formula, symmetry, case, method, remark, mean density of states in a window of roughly ±0.4 eV centred on EF [states/eV per atom]
InLiO, P4/mmm, "neutral In_Li defect, biaxially strained by -1.5% in the (001) plane (ordered-cell indices), supercell of 24 atoms", SCAN, doubtful: the cell isn't fully relaxed, 0.145
PdTeSe, P3m1, -, RPBE, -, 0.438
SrPb3, Pm-3m, -, PBE+D3(BJ), -, 0.407
Ta2Se3S2, C2/m, -, vdW-DF-cx, -, 0.285
MoSeTe, Pm, -, r2SCAN+D3(BJ), -, 0.292
TaReS2Te2, Imm2, -, PBE, -, 0.477
CrMo3C2N2, P-6m2, -, PBE, -, 0.400
TaNb3Al12, Pmmm, -, PBEsol, -, 0.164
CuNiS2, P3m1, -, PBEsol, -, 0.512
FeSi-type AuBe, -, "In_Au defect, substituted fraction x = 1/16", r²SCAN, -, 0.128
Pt3Ni5Si4, P3m1, -, PBE, -, 0.423
NaSn2As2, R-3m, -, PBEsol, -, 0.285